Simulation summary

formula  space group  case  theory  remark  result
Pt-Sn-Bi compound Pt5SnBi  I4/mmm, no. 139  -  r²SCAN  -  volume 17.6 Å^3/atom
BCHf2  Cmcm, no. 63  -  r²SCAN  -  shear modulus 165 GPa; tensile modulus 396 GPa
potassium scandium oxide (KSc3O5)  C2/m, no. 12  (401) surface  r²SCAN+rVV10  may be polar  surface energy per unit area 1.15 J/m2
Ti-Fe-Co compound TiFeCo2  Fm-3m, no. 225  -  r²SCAN  -  magnetization M 1.43 μB/atom
BiFI2O2Pb2  P4/nmm, no. 129  -  HSE06  -  theoretical direct band gap 0.98 eV
K5Pb3CuI12  P1  -  HSEsol  -  volume 46.1 Å^3/atom
magnesium vanadium oxide (MgVO2)  R-3m, no. 166  -  r²SCAN+U  -  bulk modulus K 175 GPa
barium strontium platinum oxide (BaSrPt2O6)  P21/m, no. 11  -  HSE06  -  theoretical E_gap 3.62 eV
Zr-Rh-In-Al compound Zr7RhInAl  P4mm, no. 99  -  r²SCAN  -  magnetization M 0.00 μB/atom
La3NP2  Pnma, no. 62  (001) surface  r²SCAN  -  surface energy per unit area 0.88 J/m2
thallium titanium oxide (Tl2TiO5)  Pnma, no. 62  gap: HSE06, wavelength: 589, thickness: 500  r²SCAN with independent particles and HSE06's gap, where absorption reaches 1 per μm  0.37 eV above the gap  E(α = 1 μm⁻¹) 2.29 eV
GeSi4Th3  Amm2, no. 38  (010) surface  RPBE  -  DFT-RPBE adsorption energy Ead of molecularly adsorbed N2 -0.58 eV
zinc tin ruthenium oxide (Zn15Sn8RuO32)  C2/m, no. 12  -  r²SCANh  the magnetic order is undecided  magnetization M 0.00 μB/atom
sodium lithium iron oxide (Na2Li3Fe5O10)  R-3m, no. 166  -  r²SCAN+U+rVV10  -  shear modulus 82 GPa; tensile modulus 204 GPa
cadmium scandium hafnium nitride (CdScHf2N2)  P63/mmc, no. 194  -  LDA  -  D_calc 10.52 g/cm³; energy above the lowest-energy combination of other phases 45 meV per atom; density of states at the Fermi level 0.37 per eV per atom
calcium nitride (Ca7N10)  C2/m, no. 12  -  r²SCAN  -  formation enthalpy -0.72 eV per atom